Formula & Space group & System & Theory & Surface energy per unit area [J/m^2] \\
\hline
YFeSi₂ & Cmcm & (170) facet, no spin & PBEsol & 1.71 \\
Cr3Th4N8 & I4/mmm & (107) surface & PBEsol & 1.67 \\